Formula	System	Functional	Remark	Minus the ionisation energy measured to the vacuum above, at 0.75 of the way from Γ to X [eV]	E_C − E_vac,top at 0.81 of the Γ→Y path [eV]
monolayer SiGeSe2 in the SnS structure, Si and Se on top, Ge and Se at the bottom	optimized from a polar starting geometry	PBEsol with spin-orbit coupling	not checked against measurements; another form is lower than the polar one	-4.271	-3.702